{"compound": "amorphous InGaZnO4 of low density (5.24 g/cm³)", "system": "Ga atom (neighbours O at 1.85, 1.85, 1.86 and 1.93 Å; nearest metal Ga at 3.02 Å; 2.45 Å from the defect) at interstitial H (charge +1; as a hydroxyl; nearest metals Ga at 2.5 Å, Zn at 2.7 Å, In at 2.9 Å, Ga at 3.0 Å and In at 3.0 Å)", "method": "r²SCAN ΔSCF", "remark": "not checked against measurements; a learned potential made the glass; without the cell's charged background, about 0.2 eV higher per unit of positive charge", "Ga 2p XPS binding energy shift vs. the mean over Ga atoms in the defect-free film [eV]": 0.57}
{"compound": "the gas-phase dissociative ionization e⁻ + SiH3(NHtBu) → SiH3 + NHtBu⁺ (rearranged) + 2 e⁻", "method": "r²SCAN-D4//ωB97X-D3(BJ)", "remark": "not checked against measurements", "minimum energy thermochemically required for the reaction at 0 K [eV]": 8.80}
{"compound": "Ta", "space_group": "Im-3m", "system": "F trapped at a vacancy, vacancies in equilibrium, under 1 bar of F2, if no compound forms", "method": "RPBE on rescaled r²SCAN geometries", "remark": "not checked against measurements", "common logarithm of the equilibrium F-to-host atom ratio in solid solution at 100 °C": -2.5, "common logarithm of the equilibrium F-to-host atom ratio in solid solution at 400 °C": -2.8, "common logarithm of the equilibrium F-to-host atom ratio in solid solution at 800 °C": -2.8}
{"compound": "reaction in water in which HO2⁻ oxidizes the Si-H bond of Si(GeH3)(SiH3)2-H (a molecular model of SiGe)", "system": "3 additional explicit water molecules, 1 M etchant, stepwise oxidation", "method": "ωB97M-V/SMD//B3LYP-D4", "remark": "this method missed its lab check; probably too high, as this functional overestimates saddles with a long O-O bond", "gas-phase electronic term ΔE‡_gas of the Gibbs energy of activation at 25 °C [kJ/mol]": -40.1, "continuum solvation contribution to ΔG‡ at 25 °C [kJ/mol]": 85.4, "ΔZPE‡ at 25 °C [kJ/mol]": -1.7, "thermal enthalpy term in the activation free energy at 25 °C [kJ/mol]": 3.1, "entropic contribution (−TΔS‡) to the Gibbs free energy of activation at 25 °C [kJ/mol]": 47.4}